Simulation summary

clean (0001) surface of ruthenium, band of the antisymmetric deformation of CH3 bonded to C (2 modes per cell) at the reacting site before the step Et* + H* → C2H6 (earlier: C2H6 dissociates at a bond to H), 1.0 nm² cell; r²SCAN+rVV10 (remark: not checked against measurements); infrared intensity (per cell, field normal to the surface) 0.1 km/mol
clean, 2×1-reconstructed (001) face of silicon, band of the Si-H stretch of SiH bonded to C and two Si (one mode per cell) at the reacting site after the step SiH4(g) → SiH3* + H* (at the two atoms of one dimer (bare Si and bare C)), 2.4 nm² cell; rev-vdW-DF2 (remark: not checked against measurements; the product may have lower forms); infrared intensity (per cell, field normal to the surface) 12 km/mol